Computed values

Crystal  Case  Theory  Remark  Wave number (harmonic) [1/cm]  Harmonic vibrational frequency upon H-to-D isotopic substitution [1/cm]
amorphous SiO2 with 4.1 OH per nm²  band of the O-H stretch of weakly hydrogen-bonded OH bonded to Hf and Si (one mode per cell) at the reacting site before the step O-H* + (O)2HfCl2* → (O)3HfCl* + HCl (earlier: HfCl4 binds at O-H and loses Cl as HCl, then the grafted group loses Cl as HCl to another O-H), 1.5 nm² cell  r2SCAN+rVV10  such values missed their lab check in r2SCAN+rVV10; one small patch, and a learned potential made the glass  3646  2654